First-principles data

LaRh3Ga2 (P6/mmm), neutral Ga vacancy, 36-atom cell, from the pure elements | PET-OMAD-S (machine-learned potential) | E_form 2.72 eV
Sn6InCu3Au2 (P-3m1, #164), neutral Sn vacancy (site 2 of 3), supercell size: 36 atoms, reference: pure elements | r2SCAN+SOC (remark: doubtful: it includes the strain energy of another functional's geometry) | E_form 1.07 eV
V3WSeTe7 (R3m, #160), neutral vanadium vacancy (site 2 of 3), supercell size: 36 atoms, reference: pure elements | PET-OMat-S (machine-learned potential) (remark: doubtful: it includes the strain energy of another functional's geometry) | E_form 2.05 eV
Zn2Cd3Mg3O8 (C2/m, #12), neutral O vacancy (site 3 of 4), supercell size: 32 atoms, reference: pure elements | PBEsol | E_form 3.68 eV
Al2CuSe4 (P-42m, #111), neutral Al vacancy, supercell size: 28 atoms, reference: pure elements | MS-PBEl (remark: doubtful: it includes the strain energy of another functional's geometry) | E_form 3.15 eV
V5B2C (I4/mcm, #140), neutral native B interstitial, supercell size: 32 atoms, reference: pure elements | AM05 (remark: doubtful: it includes the strain energy of another functional's geometry) | E_form 0.32 eV
Rh4YLaSi4 (P4/mmm, #123), neutral Rh-on-La antisite defect, supercell size: 40 atoms, reference: pure elements | PBEsol | E_form 3.00 eV
ordered SnS1.5Te0.5 (P3m1, #156), neutral native Sn interstitial, supercell size: 24 atoms, reference: pure elements | HSE06+D3(BJ) (remark: doubtful: it includes the strain energy of another functional's geometry) | E_form 0.00 eV